HexSH adsorbed on amorphous SiO2 with 4.1 F per nm², coverage 0.69 per nm², intact
functional: r²SCAN+rVV10
remark: one small patch, and a learned potential made the glass; the surface is metastable, as it has a lower form
deformation energy of the surface: 0.03 eV
deformation energy of the adsorbate: 0.02 eV
interaction energy of the deformed adsorbate and surface: -0.69 eV
nonlocal dispersion term of the adsorption energy: -0.50 eV